Simulation summary

At the PET-OMAD-S (machine-learned potential) level, cubic GeSi5N8 (F-43m) (under an applied pressure of 2 GPa) shows a mean atomic volume of 8.5 A^3/atom.
At the DFT (PBEsol) level, orthorhombic Zn2Cd2BeS5 (Imm2) shows a mean atomic volume of 20.1 A^3/atom.
At the DFT (LDA) level, orthorhombic ZnBeSe2 (Pmc2_1) shows a mean atomic volume of 18.9 A^3/atom.
At the SG4 level, tetragonal TiGeO4 (I-4m2) (-3.6% equibiaxial strain in (110)) shows a mean atomic volume of 10.7 A^3/atom.
According to DFT (r2SCAN), trigonal Cd2MgSSe2 (P3m1) has a mean atomic volume of 21.3 A^3/atom.
According to SG4, orthorhombic AgBaO2 (Cmmm) has a mean atomic volume of 17.2 A^3/atom.
At the DFT (LDA) level, monoclinic GaAgSSe (C2/m) shows a mean atomic volume of 21.5 A^3/atom.
At the rev-vdW-DF2 level, Ti3TaSe6Te2 (P2/m) shows a mean atomic volume of 23.6 A^3/atom.